Computed values

Formula; Case; Method; Remark; Peak retarding force on the recoiling chlorine atom [eV/Å]; Chlorine height increase Δh at peak force [Å]; θ_exit (from the surface normal, as the Cl comes clear) [°]; Kinetic energy of Cl parallel to the surface at the moment of escape [eV]; Slab kinetic energy at the moment of Cl escape [eV]; Largest substrate-atom displacement u_max at the instant the emitted Cl gets clear [Å]
α-phase Al₂O₃(0001), bare before modification, O replaced by 2 Cl, 2.9 per nm²; recoil ejection of Cl from the surface, single trajectory, Cl bonded to 2 Al atoms of the slab and 0.24 Å lower than the highest atom, given 7.816 eV of kinetic energy along the outward normal, 1.37 nm² supercell, T = 0 K; r²SCAN molecular dynamics; the fragment may still share charge with the slab where its flight was stopped; 3.04; 0.80; 7; 0.03; 0.35; 0.82
initially bare Al(100), then modified (added Cl: 0.8 per nm²); recoil ejection of Cl from the surface, kick along the outward normal to the Cl atom, which has 2 Cl-Al bonds to the surface and is outermost, 1.27 nm² cell at 0 K, one trajectory after a recoil of 3.972 eV; r²SCAN molecular dynamics; the fragment may still share charge with the slab where its flight was stopped; 1.56; 0.76; 0; 0.00; 0.08; 0.50